When the band of the O-H stretch of OH bonded to two Al (the higher in wavenumber of 2 such; 3 modes per cell) at the reacting site before the step O-H* + MoCl5 → O-MoCl4* + HCl on hydroxylated α-Al2O3(0001) surface with 15.3 bridging OH groups per nm² (simulation cell of 1.4 nm²) is calculated with DFT-PBEsol (remark: such values missed their lab check in r2SCAN+rVV10), the harmonic freq. (intensity-weighted avg.) is 3757 cm-1.
When the gas-phase dissociative ionization e⁻ + MoCp2Me → MoCp2⁺ + CH3 + 2 e⁻ is calculated with ωB97M-V//ωB97X-D3(BJ) (remark: not checked against measurements), the thermodynamic threshold (T = 0 K) is 7.66 eV.
We ran ωB97M-V//r2SCAN+rVV10 on the reaction Ru(tmm)(CO)3 → Ru(tmm)(CO)2* + CO (Ru(tmm)(CO)3 = tricarbonyl(trimethylenemethane)ruthenium) on (0001) face of 4H-SiC with a single OH on every outermost silicon (supercell area of 0.98 nm²) (remark: r2SCAN+rVV10 missed its lab check on barriers; a higher saddle may lie on the way; on the hexagonally stacked one of this polytype's two terraces) and found that its activation barrier from the adsorbed state is 1.63 eV and its ETS relative to the separated reactants is 1.10 eV.
We ran ωB97X-D3(BJ) on gaseous triaz⁺ (singlet, cation of: the neutral radical of the 1,3-diisopropyltriazenido ligand) and found that its bond length between C and H is 1.100 angstrom, its length of the shortest C-C bond is 1.518 angstrom, its d_max(C–C bond) is 1.523 angstrom, its bond length between C and N is 1.524 angstrom and its r(N–N) is 1.168 angstrom.